Calculated properties

Within r²SCAN+rVV10, Pb_Al in Ca3Al3Si2NbO14 (space group P321) (site fraction 1/6) is found to have a substitution energy of 7.5 eV.

Within r²SCAN+rVV10, B substituting for Ge in Ag2GeSeTe2 (space group Cm) (1 in 6) is found to have a substitution energy of 1.0 eV.

Within HISS, ZrSn2S4Se2 (space group C2/m) is found to have an electron effective mass of 0.72 electron masses.

RbAgC2 (110) (space group P4/mmm) (12.6-Å-thick slab) was studied in HSE06, where its ionization energy equals 5.7 eV.

Within optB88-vdW, MgScPtCu (space group F-43m) is found to have a density of states within about 0.4 eV of the Fermi level of 0.585 states/eV per atom.

Within LDA, HfSiC2 (space group P3m1) is found to have a calculated widest gap near the Fermi level of 0.705 eV and a calculated gap between filled and empty levels of 0.705 eV.

Within r²SCAN+rVV10, Si_Al in TaRuCoAl (space group F-43m) (site fraction 1/8) is found to have a substitution energy of 0.3 eV.

Within r²SCAN, a neutral Ba vacancy (site 2 of 3) in Ba7Bi3O2 (space group I4/mmm) (24-atom cell) is found to have a density of states within about 0.4 eV of the Fermi level of 0.028 states/eV per atom.